Simulation summary

non-crystalline Ga2O3, Ga atom (bonded to 4 O; 3.80 Å from the defect) at an O vacancy (charge 0; the missing O was bonded to 3 Ga; nearest metals Ga at 1.4 Å, Ga at 1.5 Å, Ga at 2.3 Å, Ga at 3.3 Å and Ga at 3.3 Å) by HSE06 on r²SCAN geometries (remark: such values missed their lab check; a learned potential made the glass) -> ⁷¹Ga quadrupolar coupling constant C_Q -18.3 MHz
gas-phase reaction Rh(iPr-amd)(CO)2 + H2 → RhH(CO)2 + HiPr-amd, iPr-amd: N,N'-diisopropylacetamidinato by transition-state theory on ωB97M-V//PBE0-D3(BJ) (remark: not checked against measurements; the saddle lies below the separated products; unsure, as CCSD(T) disagrees; oxidative addition wasn't searched) -> log10 of the effective first-order rate constant in s⁻¹ for 100 Pa of coreactant at 400 °C -2.8
the reaction AlH(acac)* → Al(acac)* + H* on Al-terminated NiAl(100), acac: acetylacetonate by optB88-vdW//rev-vdW-DF2 (remark: the same calculation in rev-vdW-DF2 missed its lab check) -> transition-state energy relative to the adsorbed reactant 0.61 eV
reaction Ru(dmbd)(CO)3* → Ru(dmbd)(CO)2* + CO* on Ru(10-15) precovered with 1.2 dmbd per nm², 1.69 nm² cell, dmbd: 2,3-dimethylbutadiene by harmonic transition-state theory on r²SCAN+rVV10//rev-vdW-DF2 (remark: the same calculation in rev-vdW-DF2 missed its lab check on clean surfaces' barriers; only an estimate, as no saddle converged; may be too fast, as any rise to the separated fragments isn't counted) -> log10 of the reactive uptake coefficient at 300 °C, excluding site blocking by the layer 0.0
otherwise H-covered AlN(0001), reaction C2H5* + H* → C2H6(g) (recombinative desorption) at two neighbouring top atoms (Al-C2H5 and Al-H), H on three top atoms in four, 1.00 nm² cell by RPBE//r²SCAN+rVV10 (remark: not checked against measurements) -> ΔE_rxn (separated products) 1.64 eV
missing oxygen atom near the interface of o-HfO2(100) on a-SiO2, 4.4 Å into the amorphous SiO2 from interface 1, at a site bonded to 2 Si, Fermi level at the VBM of orthorhombic HfO2, against O2 molecules by r2SCAN meta-GGA (remark: one site in one model; not converged with the cell's size; not checked against measurements) -> E_form(q = +2) -0.78 eV
gaseous PdCp2, name: bis(cyclopentadienyl)palladium by r²SCAN-D4//ωB97X-D3(BJ) (remark: not checked against measurements; a ground state's spin is unsure) -> first vertical ionization energy 6.02 eV, vertical first electron affinity 0.45 eV, adiabatic EA (anion rearranges during geometry optimization) 1.36 eV
monoclinic hafnium dioxide, (W_{Hf} + H_{i}) complex, spin state with total moment 2 μB for defect charge -1 and 1 μB for defect charge -2, metastable form of the defect at charge -1 by HISS + one-dimensional multiphonon theory with HSE06 coupling (remark: such values missed their lab check badly, and real capture can be far faster) -> direct multiphonon electron capture cross-section at 300 K, charge state -1 3.2e-18 cm²
amorphous SiO2 with surface densities of 2.1 OSi(CH3)3 per nm² and 2.1 OH per nm², recoil ejection of Si(OH)2 from the surface, T = 0 K, supercell area 1.45 nm², outward normal recoil of the whole Si(OH)2 species, with its Si atom 4.83 Å deeper than the topmost atom and 2 Si–O bonds to the surface by r²SCAN molecular dynamics (remark: not checked against measurements; may be off, as the trajectory didn't conserve energy well; it passes close to another atom; a learned potential made the glass; the threshold for a recoil of one of its atoms alone could be quite different) -> threshold recoil energy at which the Si leaves as SiO(OH)2 17.0 eV
BN (F-43m), C on N's site next to C on N's site, charge +1, spin 1/2, about C2v symmetry by DD-PBE0 on HSE06 geometries -> net unpaired spin on all boron atoms combined 0.12 electrons, net unpaired spin on all carbon atoms combined 0.32 electrons, net unpaired spin on all nitrogen atoms combined 0.56 electrons
regular Si-Si bond adjacent to the SiO2-on-relaxed-Si0.25Ge0.75(001) interface, 0.7 Å into the Si0.25Ge0.75 from interface 2, total charge 0, reaction: Si-Si + H2O → Si-OH + H-Si by r²SCAN+rVV10 + transition-state theory with a kT/h prefactor (remark: one path at one site in one model; the bonds that change differ from those named; not checked against measurements) -> log10 k_r (s⁻¹, ZPE-corrected, T = 125 °C) -5.6, log10 k_r (s⁻¹, ZPE-corrected, T = 400 °C) 2.2
single P atom adsorbed on Al(110) by r²SCAN+rVV10 -> shortest distance to an Al atom at the most stable adsorption site 2.45 angstrom, perpendicular height over the clean surface's highest atom, in the most favorable site 0.99 angstrom, Bader charge at the most stable site -2.19 e, adatom local spin magnetic moment, magnitude, by Hirshfeld analysis at the energetically most favorable site 0.00 Bohr magnetons
Cl diffusion along the Σ9 (114)[1-10] symmetric tilt grain boundary in bcc Mo by r2SCAN meta-GGA (remark: this method missed its lab check) -> ΔE_seg (reference: most stable solute site in bulk Mo, negative = segregation favored) -2.59 eV
third saddle point along the neutral hydrolysis path of the Si-N bond of SiF3-NHSi(CH3)3 (cluster model for SiCN) in water, 3 further explicit waters, in pure water, associative path; at this point: H transfer by B3LYP-D4/C-PCM -> length of the Si–N bond to the leaving group 1.773 angstrom, magnitude of the imaginary vibrational frequency 543 cm⁻¹
Y3Al5O12 garnet, Be_{Y} defect by HSE06 hybrid DFT (remark: not checked against measurements) -> free-to-bound emission linewidth at 300 K (electron capture in charge state 0) 0.77 eV
amorphous In-Ga-O with In:Ga = 1:5, O atom (bonded to 1 In and 3 Ga; to 1 In and 2 Ga without the defect; 2.57 Å from the defect) at interstitial H (charge -1; as H on metal; nearest metals Ga at 1.5 Å, Ga at 2.3 Å, Ga at 2.9 Å, Ga at 3.3 Å and In at 3.4 Å) by HSE06 on r²SCAN geometries (remark: such values missed their lab check; a learned potential made the glass; usually not the lowest form at this charge) -> ¹⁷O quadrupolar coupling constant C_Q 4.62 MHz
InAlP2 (space group P-4m2) in which Zn replaces 6.25% of the Al atoms (6.8×10²⁰ cm⁻³), atomically ordered alloy, neutral dopants on a regular lattice, r2SCAN cell of the dopant-free crystal, SOC off by r2SCAN meta-GGA (remark: not checked against measurements) -> Γ→Z conduction valley energy at fraction 0.21 relative to the conduction band edge (undoped host) 0.134 eV, variation with doping of E_c − E_CBM for the valley at 0.21 of the way from Γ to Z -0.012 eV, conduction valley energy at R relative to the CB edge, undoped host 0.267 eV, doping-induced change in the R conduction-valley energy relative to the CBM -0.027 eV
bare Ta(110) slab, surface Ta atom (bonded to 10 Ta, and to S of the adsorbate; level with the adsorbate-free surface's top heavy atom; one of 3 alike) beside reacted H2S (split into S (on Ta) and 2 × H (on Ta)), adsorbate coverage of 0.81 per nm² by r²SCAN on r²SCAN+rVV10 geometries (remark: other products may be lower) -> Ta Bader charge (ground state) 0.22 e, Bader charge on core-ionised Ta, counting the hole's positive charge -0.49 e, max–min spread in initial-state Ta 4f7/2 chemical shifts among like atoms 0.23 eV
amorphous In-Ga-O with In:Ga = 1:1, Ga atom (neighbours O at 1.84, 1.85 and 1.87 Å; H at 1.65 Å; nearest metal Ga at 2.98 Å; 1.65 Å from the defect) at an O vacancy holding two H (charge 0; as two H on metals; the missing O was bonded to 3 Ga; nearest metals Ga at 1.6 Å, Ga at 2.1 Å, Ga at 2.4 Å, In at 3.3 Å and Ga at 3.4 Å) by HSE06 ΔSCF on r²SCAN geometries (remark: not checked against measurements; a learned potential made the glass; includes a lasting rearrangement of the glass) -> Ga 2p XPS binding energy shift vs. the mean over Ga atoms in the defect-free film 0.25 eV
V_O defect in the interface region of a-Al2O3 on a-SiO2, 5.2 Å into the amorphous Al2O3 from interface 1, total charge 0, reaction: among the atoms of the O vacancy + H2, a step that breaks Al-O, Al-H, Al-H, Al-O, Al-H and Al-O and forms Al-O, Al-O, Al-O and Al-H by r²SCAN+rVV10 + transition-state theory with a kT/h prefactor (remark: one path at one site in one model; a more direct path may be much lower; more than one step, with one saddle converged; not checked against measurements) -> base-10 logarithm of the zero-point-corrected forward rate in s⁻¹ at 125 °C 1.3, base-10 logarithm of the zero-point-corrected forward rate in s⁻¹ at 400 °C 6.3
bare Cu(111), reaction CCTBA → CO* + C11H10Co2O5* (dissociative adsorption), 0.88 nm² cell by r²SCAN+rVV10 (remark: a bond of the adsorbed molecule has already changed) -> change in the pre-reaction adsorption energy on including ZPE -0.07 eV
amorphous oxide with a metal composition of In:Ga:Zn = 1:4:1, O atom (neighbours Ga at 1.82 Å (which has 4 O), Zn at 2.00 Å (4 O), In at 2.12 Å (6 O)), melt-quench model no. 6, without defects, 1 eV smearing, energy calibration from the experimental ZnO peak position by r²SCAN with a full core hole (remark: not checked against measurements; a learned potential made the glass) -> O K-edge absorption cross section at the 1st of 3 peaks 0.89 Mb, oxygen K-edge photoabsorption cross section at peak 2 of 3 0.90 Mb, O K-edge XANES peak cross-section (peak 3 of 3) 0.44 Mb
Si(110)–H (one H per top Si atom) modified by 6.4 nm⁻² of added H, recoil ejection of SiH3 from the surface, whole SiH3 group kicked along the outward surface normal, 1 Si–Si bond to the surface, group's Si atom 1.36 Å below the topmost atom, 1.25 nm² cell, 0 K by r2SCAN meta-GGA (remark: this method missed its lab check on differences between elements' cohesive energies) -> single-point removal energy of neutral SiH3 with no geometry optimization 3.10 eV
monoclinic zirconium oxide, Os_{Zr} defect, charge -3, spin 1/2, about C1 symmetry, nucleus: Zr with 7 O at 2.10 to 2.25 Å, 2.9 Å from the atom with the most spin by HSE06 hybrid DFT (remark: this charge is never the stable one) -> N↑ − N↓ in the atom's Voronoi cell -0.033 electrons, N_s↑ − N_s↓ in the atom's PAW sphere -0.003 electrons, d-projected spin magnetization within the atom's PAW sphere -0.023 electrons
3C-silicon carbide, (C_{Si} + H_{i}) complex, 3C polytype, charge +1, C3v symmetry, local vibrational mode: the 4th highest of 4, mostly of atoms other than the defect's H and C, in a phonon gap by r2SCAN meta-GGA -> kinetic energy fraction of the mode localized on a C neighbor at 1.09 Å from the defect H 0.47, largest single-atom fractional contribution to the kinetic energy of the mode among 3 nearby silicon atoms 0.07, fraction of the mode's kinetic energy on a nearby Si atom (2nd largest contribution among 3 such atoms) 0.06, fraction of the mode's kinetic energy on a nearby Si atom (3rd largest contribution among 3 such atoms) 0.06, KE(defect C)/KE(mode) 0.05, KE(defect H)/KE(mode) 0.04
Al2La (Fd-3m), interstitial N next to a vacancy of La by r²SCAN + defect scattering theory (remark: not checked against measurements) -> dρ_0/dc (c → 0) 54.8 μΩ cm per at.%
OH⁻ attack in water that opens the Si(OH)2O(SiH2O) ring (a cluster mimicking strained SiO2) at the Si–O bond of Si(OH)2-O, 1 M etchant plus 3 more explicit water molecules, associative channel, second alternative to the lowest channel identified by DLPNO-CCSD(T)/CBS//B3LYP-D4 plus ωB97M-V/SMD solvation (remark: this method missed its lab check) -> Gibbs free energy of activation ΔG‡ at 25 °C for the greatest climb from the reactants or any previously reached minimum 48.6 kJ/mol
3.3 O atoms nm⁻² on initially bare Si0.5Ge0.5(100) with p(2×2) buckled dimers, 1.23 nm^2 surface supercell by r²SCAN+rVV10 (remark: a rebuilt layer, which a real surface needn't reach; one random arrangement of the alloy) -> n_bb,broken per simulation cell 4
interstitial H near the interface of Si3N4 on GaN(1-100), 0.0 Å into the GaN from interface 2, bonded to 1 N at charge +1, bonded to 1 Si at charge -1 by r2SCAN meta-GGA (remark: one site in one model; one charge is only metastable; the defect moves or rebonds away from this site; the H stays a proton, with its electrons on the stack's own atoms; its depth differs with its charge; the same calculation in HSE06 missed its lab check) -> +1/0 trap level above the GaN valence band edge 3.50 eV
Mg on Hf's site in amorphous Hf41Si11N48, mean over sites by r2SCAN meta-GGA (remark: a learned potential made the glass) -> Bader charge on the Mg atom 1.70 e, V_Bader(Mg) 5.4 Å3, Mg magmom 0 Bohr magnetons, distance between Mg and the closest atom 2.10 angstrom
single Nb atom adsorbed on the bare Ta-terminated θ-TaN(0001) surface, no chemical reaction with the support by r²SCAN+rVV10 (remark: this method missed its lab check; the program warned about an electronic state; the slab's magnetism may be an artefact) -> energy gain on adsorption of an isolated atom, E(slab) + E(free atom) − E(adatom/slab) 6.14 eV
W2C (P-31m), dissolved Cr, rich limits set by the pure elements or spontaneous vacancies, ignoring other compounds by RPBE on r²SCAN geometries (remark: not checked against measurements) -> equilibrium E_a for interstitial diffusion from the ground-state site, W-rich 5.27 eV, equilibrium E_a for interstitial diffusion from the ground-state site, C-rich 5.32 eV